First-principles data

- TaSnSSe3, Bi substituting for Se (next to 1 Sn and 2 Ta) in a sheet, 4.17% Bi: DFT (r2SCAN) density of states within about 0.4 eV of the Fermi level 0.253 states/eV per atom
- Ni$_3$Sb$_2$As$_2$ [P2$_1$/c, no. 14], (010)-oriented surface, 6.4 Å thick film: BLYP density of states within about 0.2 eV of the Fermi level 0.997 states/eV per atom